According to r2SCAN meta-GGA, Y₃Rh₂AgIn₃ (P-62m) has a zz component of the Y electric-field-gradient tensor in its principal axis system of 4.71 ×10²¹ V/m², a η of the EFG at Y of 0.73, a zz component of the Rh electric-field-gradient tensor in its principal axis system of 13.0 ×10²¹ V/m², a η of the EFG at Rh of 0.00, a zz component of the Ag electric-field-gradient tensor in its principal axis system of 3.29 ×10²¹ V/m² and a η of the EFG at Ag of 0.00.
According to r2SCAN+rVV10 shifted to the HSE06 gap, Tl2US2F2 (C2/m) has a n(0) of 2.48, a high-frequency dielectric constant of 6.14, a real part of the complex refractive index at 589 nm of 2.81, a long-wavelength refractive-index anisotropy of 0.399, an optical anisotropy Δn (589 nm) of 0.666 and a direct absorption onset at α = 1 μm⁻¹ of 1.84 eV.
According to r2SCAN meta-GGA, Rb₂GdF₆ (P-62m) has a real part ε1 of the complex permittivity for 633 nm light of 1.6 and an absorptive part ε2 of the complex permittivity for 633 nm light of 0.04.
Measurements on ZnCl2 (Pna21) find a density of 2.98 g/cm³ (δ, calculated from lattice parameters). Measurements on ZnCl2 (phase not stated) find a cohesive energy of 789.14 kJ/mol (atomisation enthalpy at 298 K). At the r2SCAN+rVV10 level, ZnCl2 (Pna21) shows an E above hull of 0.0 meV per atom, an E_coh of 2.86 eV per atom and a ρ_calc of 3.12 g/cm³.
At the r2SCAN meta-GGA level, ScFeP (P-62m) shows a density of states at the Fermi energy of 0.37 per eV per atom.
At the r2SCAN+rVV10 level, Fr₂MnVS₄ (C2/c) shows a zz component of the Fr electric-field-gradient tensor in its principal axis system of 13.4 ×10²¹ V/m², a η of the EFG at Fr of 0.36, a zz component of the Mn electric-field-gradient tensor in its principal axis system of -4.09 ×10²¹ V/m², a η of the EFG at Mn of 0.37, an absolute value of the nuclear quadrupole coupling constant of manganese of 32.7 MHz and a highest pure quadrupole resonance frequency of manganese of 9.56 MHz.
According to r2SCAN meta-GGA, ScZr₂NiAg₂Al₃ (Amm2) has an average volume per atom of 17.8 Å³ per atom.
At the r2SCAN meta-GGA level, CoIr₂Ga₄ (R-3m) shows a calculated band-gap energy (incl. SOC) of 0.00 eV.
At the r2SCAN meta-GGA level, CaNiRh₂C (P4/mmm) shows a K0 of 180 GPa.
According to r2SCAN meta-GGA, PrNiGe₂ (Cmcm) has a zz component of the Ni electric-field-gradient tensor in its principal axis system of 1.07 ×10²¹ V/m², a η of the EFG at Ni of 0.54, an absolute value of the nuclear quadrupole coupling constant of nickel of 4.18 MHz and a highest pure quadrupole resonance frequency of nickel of 2.19 MHz.
According to r2SCAN meta-GGA, VPt₉Sn₂ (P4/mmm) has an E_form of -0.43 eV per atom.
At the r2SCAN+rVV10 level, Sr₂Sb₂S₅ (Ima2) shows an average Bader volume of Sr of 20.2 Å^3, an average Bader volume of Sb of 23.7 Å^3 and an average Bader volume of S of 32.1 Å^3.
According to r2SCAN meta-GGA, HfPtCu (I4mm) has a plasma frequency ωp of 4.51 eV, a Fermi velocity vF (rms) of 6.21 ×10⁵ m/s, a ρ0λ product of 15.6 ×10⁻¹⁶ Ω m², a lowest free-carrier plasma energy of 4.09 eV, a largest principal plasma frequency of 4.70 eV and a best-axis ρλ of 14.5 ×10⁻¹⁶ Ω m².
According to r2SCAN meta-GGA, BaNiN₃ (C2/m) has a ratio of bulk to shear moduli (K/G) of 3.05, a longitudinal speed of sound of 3.58 km s⁻¹, a transverse elastic wave velocity vt of 1.71 km s⁻¹, a Debye velocity of 1.92 km s⁻¹, a ΘD of 214 K and a lower limit of lattice thermal conductivity of 0.54 W/m-K.
According to r2SCAN+rVV10, C6H10Cu4I4N8S2 (P-1) has an E above hull of 287 meV per atom, an E_coh of 4.01 eV per atom, a ρ_calc of 3.47 g/cm³ and a formation enthalpy with spin-orbit coupling of 0.007 eV per atom.
According to r2SCAN meta-GGA, SrSnWO6 (P-31c) has a K0 of 97 GPa.